Within PBEsol ΔSCF on r2SCAN geometries, a pair made of a substitutional F impurity at the O site and a substitutional Ge impurity at the Zr site (F<sub>O</sub>–Ge<sub>Zr</sub>) in monoclinic zirconium(IV) oxide (charge +1, on the O site with 3 Zr at 2.05 to 2.16 Å, atom: Zr with 6 O at 2.04 to 2.25 Å and 1 F at 2.20 Å, 2.2 Å from the defect) (remark: such values missed their lab check, which had only other elements) is found to have a Zr 3d core-level binding energy shift from the defect-free crystal of 0.40 eV.